DFT results

compound  symmetry  functional  result
CaN2Br2  C2/m  r2SCAN+rVV10  N quadrupolar coupling constant C_Q (absolute value) 5.67 MHz; highest zero-field quadrupole resonance frequency of the N nuclei 4.26 MHz; EFG V_zz (Br) -2.44 ×10²¹ V/m²; EFG asymmetry parameter η at the Br site 0.07; Br quadrupolar coupling constant C_Q (absolute value) 18.2 MHz; highest zero-field quadrupole resonance frequency of the Br nuclei 9.13 MHz
Mg3CuAg4  I4/mmm  r2SCAN  product of resistivity and electron mean free path along the least favourable axis 9.86 ×10⁻¹⁶ Ω m²